We ran HISS+SOC on Na<sub>2</sub>LiInI<sub>4</sub> (space group I4/mmm) and found that its theoretical band gap E<sub>g</sub> is 2.15 eV.

When Ti<sub>4</sub>AlC<sub>2</sub>S (space group P-6m2) is calculated with HSE, the lowest ω<sub>opt</sub>(Γ) (< 0 if imaginary) is 129.8 cm-1.